With r2SCAN+rVV10, we obtain for a free-standing fluorite (Fm-3m) CeO2(111) slab with 6 cation layers (1×2 cell, bare, 2 La on Ce sites and 1 O vacancy per 102 Å² cell, dopants in the middle layers) (remark: not checked against measurements) an average effective coordination number (ECN) of lanthanum atoms of 7.8, an average bond length around lanthanum of 2.468 Å, a ⟨q_Bader⟩ of La of 2.15 e, a closest La···La contact distance of 3.82 Å, a closest La-to-O-vacancy distance of 4.49 Å and a mean change of the bond vectors well away from the dopants of 0.02 Å.
With r2SCAN+rVV10, we obtain for a freestanding (101)-oriented tetragonal Hf0.5Zr0.5O2 (P42/nmc) thin film with a thickness of 6 cation layers (indexed on a 3.6 × 3.6 × 5.2 Å cell, Hf and Zr in alternate planes, with 2 H2O taken up on each face, doped with 1 La for Hf and 1 interstitial H per 45 Å² cell, dopants in the middle layers) (remark: not checked against measurements) an average effective coordination number (ECN) of lanthanum atoms of 7.5, an average bond length around lanthanum of 2.443 Å, a ⟨q_Bader⟩ of La of 2.16 e, a minimum La–H distance of 2.96 Å and a mean change of the bond vectors well away from the dopants of 0.13 Å.